When rutile-type SnO2 (stress-free, space group P42/mnm, the ideal rutile cell's axes a ≤ b) is calculated with DFT (LDA) (remark: this method missed its lab check), the lattice constant a is 4.724 Å, the lattice constant b is 4.724 Å, the lattice constant c is 3.192 Å and the volume per formula unit is 35.62 Å³.

We ran r2SCAN+rVV10 on layered hexagonal (held flat) GaN with Mg on 33.3% of the cation sites and Ta on 16.7% of the cation sites (stress-free, one quasi-random Ga24Mg16Ta8N48 cell) (remark: not checked against measurements) and found that its lattice constant a is 3.471 Å and its lattice constant c is 4.424 Å.

We ran DFT (LDA) on wurtzite AlN with Mg on 4.17% of the cation sites and V on 2.08% of the cation sites (stress-free, one quasi-random Al45Mg2VN48 cell) (remark: not checked against measurements) and found that its lattice constant a is 3.101 Å and its lattice constant c is 4.949 Å.

When rs-Zn0.67Mg0.33O with 4.17% Y and 2.08% charge-compensating vacancies on the cation sites (stress-free, one quasi-random Zn29Mg16Y2O48 cell) is calculated with DFT-PBEsol (remark: not checked against measurements), the lattice constant a is 4.277 Å.

We ran DFT-PBEsol on polar orthorhombic (Pca21) Hf0.5Zr0.5O2 with La on 12.5% of the cation sites and compensating vacancies on 3.12% of the O sites ((001) film at +2% biaxial strain, one quasi-random Hf14Zr14La4O62 cell) (remark: not checked against measurements; the polar phase is strongly distorted) and found that its lattice constant a is 5.384 Å, its lattice constant b is 5.208 Å and its lattice constant c is 5.088 Å.

When HfO2 (polar orthorhombic Pca2₁) doped with Pr on 12.5% of the cation sublattice and charge-balanced by vacancies on 3.12% of O sites (stress-free, one quasi-random Hf28Pr4O62 cell) is calculated with DFT-PBEsol (remark: not checked against measurements; the polar phase is strongly distorted), the lattice constant a is 5.228 Å, the lattice constant b is 5.092 Å and the lattice constant c is 5.143 Å.

We ran DFT-r2SCAN on Si-substituted GaN in the zinc blende structure, 18.8% of cation sites, charge-balanced by empty cation sites (6.25% of cation sites) (stress-free, one quasi-random Ga36Si9N48 cell) (remark: not checked against measurements) and found that its lattice constant a is 4.429 Å.

We ran DFT-r2SCAN on Ag (space group Fm-3m) and found that its lattice constant a is 4.106 Å. When it is measured, a = 4.1 Å.